LDA on r²SCAN+rVV10 geometries predicts that an isolated slab of 4 cation layers cleaved from bulk rutile TiO₂ (P42/mnm) along the (110) plane (2×1 lateral supercell (A = 38 Å²), top and bottom surfaces each carrying 2 HCl) (remark: not checked against measurements) has a γ_surf (mean of both faces, relative to the crystal and free HCl at 0 K) of -0.31 J/m2 and a ΔE_ads per HCl vs. the bare slab (exothermic if negative) of -1.288 eV.
ωB97X-D3(BJ) predicts that gaseous ZnH(tBu) (name: (tert-butyl)hydridozinc) has a ZPE correction of 3.463 eV.
HSE06 (partly with r²SCAN force constants) + T-matrix and Boltzmann transport predicts that H at a substitutional site (HC) in cubic diamond (C) (charge state +1, off-center H, free-carrier scattering neglected, defect concentration 1×10²⁰ cm⁻³) (remark: the same calculation in r2SCAN missed its lab check on dopants that give free carriers; from a small supercell, whose images affect the defect strongly) has a reduction in lattice thermal conductivity at 300 K of 72 % and a thermal resistivity increment ΔW (300 K) of 0.98 m K/kW.
PBE0-D3(BJ)//ωB97X-D3(BJ) gives the gas-phase dissociative ionization e⁻ + InMeF(dmp) → InMe(dmp) + F⁺ + 2 e⁻ (dmp: 3-dimethylaminopropyl) (remark: not checked against measurements) a 0 K thermochemical threshold energy of 22.73 eV.
PBEsol on rescaled r²SCAN geometries gives an unsupported 1.13-nm-thick nanosheet with (110) faces, made of MoSi₂ (I4/mmm, No. 139) (5 monolayers) a Fermi-level DOS per atom of 0.307 states/(eV atom).
ωB97M-V//PBE0-D3(BJ) gives the gas-phase reaction Ag(Me-amd) + H2O → Ag(OH) + HMe-amd (Me-amd: N,N'-dimethylacetamidinato) (remark: not checked against measurements) an enthalpy of reaction at 298 K of 48.2 kJ/mol, a reaction Gibbs free energy at 298 K and 1 bar of 43 kJ/mol, a reaction Gibbs free energy at 500 K and 1 bar of 39 kJ/mol and a reaction Gibbs free energy at 700 K and 1 bar of 35 kJ/mol.
r²SCAN on r²SCAN+rVV10 geometries predicts that a Cl atom (in C10H10ClHf; bonded to Hf, and to Ru of the surface) of reacted HfCp2Cl2 (split into C10H10ClHf (on Ru) and Cl (on Ru)) on bare Ru(0001) (coverage 0.99 per nm²) (remark: other products may be lower) has an atoms-in-molecules (AIM) charge on Cl in the ground state of -0.61 e, a Bader charge on Cl in the core-hole state, including the charge of the hole of -0.07 e and an increase in the adsorbate's Bader electron population with the core hole (an overestimate of the charge transfer) of 0.64.
transition-state theory on r²SCAN+rVV10 predicts that the reaction [C4H9O3P]H* + Hf(OtBu)4 → [C4H9O3P]Hf(OtBu)3* + tBuOH (Hf(OtBu)4 = tetrakis(tert-butoxo)hafnium) at a full inhibitor layer of butylphosphonic acid (bound by BuPO3H2 + OH* → PC4H10O3* + H2O; 3.4 per nm²) on a-SiO₂ (4.1 OH/nm²) (1.45 nm² slab cell, gas phase at 10 Pa) (remark: not checked against measurements; from a constrained structure, not a true saddle; one patch of a glass that a learned potential made; the slab has a lower form; the top may be a constrained point on the way into the layer; with estimated vibrations) has a log10 of the reaction probability per surface collision at 250 °C of -7.5.
DFT (r2SCAN) predicts that Mn solute at the Σ5(210)[001] STGB in bcc Mo (Mo substitutional site, 1.0 Å off the boundary plane, 1 solute/0.89 nm²) (remark: this method missed its lab check) has a segregation energy relative to a substitutional site in bulk Mo (negative = favorable segregation) of -0.20 eV.
r²SCAN+rVV10//rev-vdW-DF2 predicts that the reaction Si2H6* → SiH3SiH2* + H* on Si-terminated CoSi2(111) precovered with 6.3 CH2CHCH2 per nm² (1.12 nm² cell) (remark: the same calculation in rev-vdW-DF2 missed its lab check on clean surfaces' barriers; the surface itself rearranges; the search may have missed a lower arrangement of the layer; the barrier may be too low, as DFT didn't follow the whole path; a lower path may have been missed) has a forward activation barrier from the adsorbed reactant of 2.28 eV and an E_TS relative to the gas-phase reactant of 1.92 eV.
DFT (r2SCAN) predicts that Mo on Si's site in 4H-SiC (P63mc) (4H polytype, charge +2, on the Si site with 4 C at 1.89 to 1.90 Å) (remark: such values missed their lab check; the frozen core may make Si's shifts 10 to 20% too large) has a ΔE_B(Si 2p) relative to the perfect crystal (initial state, mean of 11 atoms 3.1 Å from the defect centre) of 0.95 eV.
RPBE gives a single Mo adatom on bare β-Mo2N(001) (unreacted with the surface) (remark: the same calculation in r2SCAN+rVV10 missed its lab check) an energy required to remove the adatom from the surface to vacuum as a free atom of 3.28 eV.
hybrid DFT (HSE06) gives Hf3Al3C5 (P63/mmc) (r2SCAN structure) an a-axis ρ₀λ figure of merit in the constant-mean-free-path approximation of 22.3 ×10⁻¹⁶ Ω m², a c-axis ρ₀λ figure of merit in the constant-mean-free-path approximation of 1710 ×10⁻¹⁶ Ω m² and a ρ×λ figure of merit (constant mean free path, from the isotropic average of the conductivity tensor) of 33.2 ×10⁻¹⁶ Ω m².
DFT (LDA) gives a parallel bilayer of WSi2N4 sliding from AbBcBbA BcCaCcB to AbBcBbA CaAbAaC stacking (sites lettered from the bottom, anions in capitals) (remark: not checked against measurements; the LDA lacks long-range dispersion) an interlayer binding energy of 9.59 meV/Å².
r²SCAN ΔSCF predicts that a complex of Si on the As site and interstitial H (Si(As)–Hᵢ) in zinc-blende GaAs (F4̄3m, No. 216) (charge 0, atom: Si with 1 H at 1.53 Å and 3 Ga at 2.38 Å, part of the defect) (remark: such values missed their lab check; one k-point can split like atoms by about 0.3 eV; the frozen core may make Si's shifts 10 to 20% too large) has a Si 2p core-level binding energy shift relative to substitutional Si on the Ga site in charge state +1 of -2.07 eV, a Si 2p BE shift due to initial-state effects, relative to the Si-on-Ga defect at q = +1 of -2.14 eV and a final-state component of the Si 2p CLS (vs. Si_Ga with q = +1) of 0.07 eV.
ωB97M-V//ωB97X-D3(BJ) gives the dissociation of gaseous MgClI⁺ into MgCl and I⁺ (remark: not checked against measurements) an energy change on dissociation at 0 K of 4.08 eV.